Simulation summary

Crystal; System; Theory; Remark; Result
low-density amorphous structure of InGaZnO4 at 4.75 grams per cubic centimetre; O atom (bonded to 1 In and 2 Zn at 1.85 to 2.07 Å), defect-free, melt-quenched sample 3; r2SCAN; "such values missed their lab check; a learned potential made the glass"; "quadrupole coupling C_Q of ¹⁷O 4.87 MHz; field-gradient asymmetry η 0.54"
amorphous In-Ga mixed oxide with a molar In-to-Ga ratio of 1:2; "O atom (bonded to 2 In and 2 Ga; 3.15 Å from the defect) at interstitial H (charge -1; as a hydroxyl; nearest metals Ga at 2.3 Å, Ga at 2.5 Å, In at 2.7 Å, Ga at 2.9 Å and In at 3.1 Å)"; HSE06 on r2SCAN geometries; "such values missed their lab check; a learned potential made the glass; metals trap two of the electrons, and in HSE06 such forms are almost never as stable as charge +1"; quadrupole coupling C_Q of ¹⁷O 1.71 MHz
amorphous In-Zn mixed oxide with a molar In-to-Zn ratio of 1:1; O atom (bonded to 4 In at 2.16 to 2.35 Å), defect-free, melt-quenched sample 4; r2SCAN; "such values missed their lab check; a learned potential made the glass"; "quadrupole coupling C_Q of ¹⁷O 1.82 MHz; field-gradient asymmetry η 0.48"
amorphous In-Ga-Zn-O (In:Ga:Zn = 3:1:2); "O atom (bonded to 2 In and 1 Zn; 3.52 Å from the defect) at an O vacancy (charge +2; the missing O was bonded to 1 In and 3 Zn; nearest metals Zn at 2.2 Å, In at 2.3 Å, Zn at 2.5 Å, Zn at 2.5 Å and Zn at 3.4 Å)"; LAK on r2SCAN geometries; "such values missed their lab check; a learned potential made the glass"; quadrupole coupling C_Q of ¹⁷O 5.11 MHz
amorphous In-Zn mixed oxide with a molar In-to-Zn ratio of 1:3; O atom (bonded to 1 In and 3 Zn at 1.91 to 2.24 Å), defect-free, melt-quenched sample 4; LAK on r2SCAN geometries; "such values missed their lab check; a learned potential made the glass; the sign means little, as η is near 1"; quadrupole coupling C_Q of ¹⁷O -2.04 MHz
amorphous In-Ga-Zn-O (In:Ga:Zn = 1:3:6); "O atom (bonded to 1 In and 3 Zn; 3.11 Å from the defect) at interstitial H (charge -1; as H on metal; nearest metals Ga at 1.6 Å, Zn at 1.9 Å, Ga at 2.5 Å, Zn at 3.2 Å and Zn at 3.5 Å)"; HSE06 on r2SCAN geometries; "such values missed their lab check; a learned potential made the glass; usually not the lowest form at this charge"; quadrupole coupling C_Q of ¹⁷O 3.60 MHz
amorphous In-Ga-Zn-O (In:Ga:Zn = 4:2:3); "O atom (bonded to 1 In, 1 Ga and 1 Zn; to 2 In, 1 Ga and 1 Zn without the defect; 2.60 Å from the defect) at an O vacancy (charge +2; the missing O was bonded to 1 In, 1 Ga and 1 Zn; nearest metals Zn at 2.2 Å, In at 2.2 Å, Ga at 2.3 Å, Zn at 3.3 Å and In at 3.4 Å)"; HSE06 on r2SCAN geometries; "such values missed their lab check; a learned potential made the glass"; quadrupole coupling C_Q of ¹⁷O 5.01 MHz
amorphous In-Ga-Zn-O (In:Ga:Zn = 3:2:1); "O atom (bonded to 2 In and 1 Ga; 3.31 Å from the defect) at an O vacancy (charge 0; the missing O was bonded to 3 In and 1 Ga; nearest metals In at 1.4 Å, Ga at 2.1 Å, In at 2.3 Å, In at 2.6 Å and Zn at 3.3 Å)"; r2SCAN; "such values missed their lab check; a learned potential made the glass; it may ionize in a larger cell"; "quadrupole coupling C_Q of ¹⁷O 5.58 MHz; field-gradient asymmetry η 0.41"
amorphous Ga2O3; "O atom (bonded to 3 Ga; 2.46 Å from the defect) at an O vacancy holding one H (charge -1; as H on metal; the missing O was bonded to 4 Ga; nearest metals Ga at 1.9 Å, Ga at 2.1 Å, Ga at 2.2 Å, Ga at 2.3 Å and Ga at 3.2 Å)"; HSE06 on r2SCAN geometries; "such values missed their lab check; a learned potential made the glass; metals trap two of the electrons, and in HSE06 such forms are almost never as stable as charge +1"; quadrupole coupling C_Q of ¹⁷O 6.27 MHz
amorphous In-Ga-Zn-O (In:Ga:Zn = 4:1:1); O atom (bonded to 4 In at 2.14 to 2.47 Å), defect-free, melt-quenched sample 1; r2SCAN; "such values missed their lab check; a learned potential made the glass"; "quadrupole coupling C_Q of ¹⁷O 2.31 MHz; field-gradient asymmetry η 0.86"
amorphous In-Zn mixed oxide with a molar In-to-Zn ratio of 1:2; "O atom (bonded to 2 In and 2 Zn; 2.72 Å from the defect) at an O vacancy holding one H (charge +1; as H on metal; the missing O was bonded to 2 In and 2 Zn; nearest metals Zn at 1.9 Å, In at 2.1 Å, In at 2.3 Å, Zn at 2.9 Å and Zn at 3.5 Å)"; r2SCAN; "such values missed their lab check; a learned potential made the glass"; "quadrupole coupling C_Q of ¹⁷O -1.96 MHz; field-gradient asymmetry η 0.85"
amorphous In-Zn mixed oxide with a molar In-to-Zn ratio of 1:5; "O atom (bonded to 2 In and 2 Zn; 3.95 Å from the defect) at interstitial H (charge -1; as a hydroxyl; nearest metals In at 2.3 Å, Zn at 2.4 Å, Zn at 2.5 Å, Zn at 2.5 Å and Zn at 2.6 Å)"; LAK on r2SCAN geometries; "such values missed their lab check; a learned potential made the glass; metals trap two of the electrons, and in HSE06 such forms are almost never as stable as charge +1"; quadrupole coupling C_Q of ¹⁷O -2.24 MHz
amorphous In-Ga mixed oxide with a molar In-to-Ga ratio of 1:5; "O atom (bonded to 2 In and 2 Ga; 3.19 Å from the defect) at an O vacancy (charge 0; the missing O was bonded to 3 Ga; nearest metals Ga at 1.4 Å, Ga at 1.5 Å, Ga at 2.3 Å, Ga at 2.7 Å and Ga at 3.4 Å)"; r2SCAN; "such values missed their lab check; a learned potential made the glass; includes a lasting rearrangement of the glass"; "quadrupole coupling C_Q of ¹⁷O -1.91 MHz; field-gradient asymmetry η 0.31"
amorphous In-Ga-Zn-O (In:Ga:Zn = 2:2:1); "O atom (bonded to 1 In, 1 Ga and 2 Zn; 3.01 Å from the defect) at interstitial H (charge -1; as H on metal; nearest metals Zn at 1.6 Å, In at 1.9 Å, In at 3.0 Å, Zn at 3.3 Å and Zn at 3.3 Å)"; r2SCAN; "such values missed their lab check; a learned potential made the glass; usually not the lowest form at this charge; includes a lasting rearrangement of the glass"; "quadrupole coupling C_Q of ¹⁷O 2.82 MHz; field-gradient asymmetry η 0.44"
amorphous In-Ga-Zn-O (In:Ga:Zn = 1:2:1); "O atom (bonded to 2 Ga and 1 Zn; 2.89 Å from the defect) at an O vacancy holding two H (charge +2; as one H on metal and a hydroxyl; the missing O was bonded to 1 Ga and 3 Zn; nearest metals Zn at 1.8 Å, Zn at 1.9 Å, Zn at 2.1 Å, Ga at 2.4 Å and In at 3.4 Å)"; r2SCAN; "such values missed their lab check; a learned potential made the glass"; "quadrupole coupling C_Q of ¹⁷O 5.44 MHz; field-gradient asymmetry η 0.55"
amorphous In-Ga-Zn oxide (In:Ga:Zn = 2:1:3); "O atom (bonded to 2 In and 2 Zn; 2.77 Å from the defect) at an O vacancy (charge 0; the missing O was bonded to 2 In and 1 Zn; nearest metals Zn at 1.7 Å, In at 1.9 Å, In at 2.1 Å, In at 3.3 Å and Zn at 3.5 Å)"; LAK on r2SCAN geometries; "such values missed their lab check; a learned potential made the glass; it may ionize in a larger cell"; quadrupole coupling C_Q of ¹⁷O -2.05 MHz
amorphous In2O3; "O atom (bonded to 3 In; 1.66 Å from the defect) at interstitial H (charge -1; as a hydroxyl; nearest metals In at 2.6 Å, In at 2.7 Å, In at 2.8 Å, In at 2.9 Å and In at 2.9 Å)"; r2SCAN; "such values missed their lab check; a learned potential made the glass; it may ionize in a larger cell; metals trap two of the electrons, and in HSE06 such forms are almost never as stable as charge +1; includes a lasting rearrangement of the glass"; "quadrupole coupling C_Q of ¹⁷O 3.72 MHz; field-gradient asymmetry η 0.55"
amorphous In-Ga-Zn-O (In:Ga:Zn = 1:1:2); O atom (bonded to 1 Ga and 2 Zn at 1.80 to 1.96 Å), defect-free, melt-quenched sample 2; LAK on r2SCAN geometries; "such values missed their lab check; a learned potential made the glass; the sign means little, as η is near 1"; quadrupole coupling C_Q of ¹⁷O -4.14 MHz
amorphous In-Ga-Zn-O (In:Ga:Zn = 1:1:4); "O atom (bonded to 2 In and 2 Zn; 2.95 Å from the defect) at an O vacancy (charge +2; the missing O was bonded to 1 In and 3 Zn; nearest metals Zn at 2.0 Å, Zn at 2.3 Å, In at 2.4 Å, Zn at 2.6 Å and Zn at 3.3 Å)"; LAK on r2SCAN geometries; "such values missed their lab check; a learned potential made the glass; the sign means little, as η is near 1"; quadrupole coupling C_Q of ¹⁷O 3.56 MHz
amorphous In-Ga-Zn oxide (In:Ga:Zn = 1:4:1); "O atom (bonded to 2 Ga and 1 Zn; 3.60 Å from the defect) at an O vacancy (charge 0; the missing O was bonded to 1 In and 1 Ga; nearest metals Ga at 1.6 Å, In at 1.7 Å, Ga at 2.8 Å, Zn at 3.0 Å and Ga at 3.7 Å)"; LAK on r2SCAN geometries; "such values missed their lab check; a learned potential made the glass"; quadrupole coupling C_Q of ¹⁷O -3.56 MHz
amorphous In-Ga-Zn-O (In:Ga:Zn = 2:1:1); "O atom (bonded to 3 In and 1 Ga; 2.92 Å from the defect) at interstitial H (charge -1; as a hydroxyl; nearest metals Zn at 2.3 Å, In at 2.6 Å, In at 2.7 Å, In at 3.0 Å and In at 3.0 Å)"; HSE06 on r2SCAN geometries; "such values missed their lab check; a learned potential made the glass; it may ionize in a larger cell; metals trap two of the electrons, and in HSE06 such forms are almost never as stable as charge +1"; quadrupole coupling C_Q of ¹⁷O -2.32 MHz
amorphous In-Ga oxide (In:Ga = 1:1); "O atom (bonded to 3 In and 1 Ga; 3.34 Å from the defect) at interstitial H (charge +1; as a hydroxyl; nearest metals Ga at 2.5 Å, Ga at 2.6 Å, In at 2.7 Å, In at 3.0 Å and In at 3.0 Å)"; r2SCAN; "such values missed their lab check; a learned potential made the glass"; "quadrupole coupling C_Q of ¹⁷O 2.61 MHz; field-gradient asymmetry η 0.77"
amorphous In-Ga mixed oxide with a molar In-to-Ga ratio of 3:1; "O atom (bonded to 3 In and 1 Ga; 3.79 Å from the defect) at an O vacancy holding one H (charge +1; as H on metal; the missing O was bonded to 3 In; nearest metals In at 2.0 Å, In at 2.1 Å, In at 2.2 Å, In at 3.7 Å and In at 3.7 Å)"; r2SCAN; "such values missed their lab check; a learned potential made the glass"; "quadrupole coupling C_Q of ¹⁷O 2.42 MHz; field-gradient asymmetry η 0.27"
amorphous In-Ga-Zn-O (In:Ga:Zn = 3:1:1); "O atom (of a hydroxyl; neighbours Ga at 1.90 Å (which has 4 O), Zn at 2.00 Å (4 O); H at 0.974 Å; 0.97 Å from the defect) at interstitial H (charge -1; as a hydroxyl; nearest metals Ga at 2.4 Å, Zn at 2.7 Å, Ga at 2.8 Å, Zn at 2.8 Å and Zn at 3.0 Å)"; r2SCAN; "such values missed their lab check; a learned potential made the glass; it may ionize in a larger cell; metals trap two of the electrons, and in HSE06 such forms are almost never as stable as charge +1; includes a lasting rearrangement of the glass; the sign means little, as η is near 1"; "quadrupole coupling C_Q of ¹⁷O 6.57 MHz; field-gradient asymmetry η 0.91"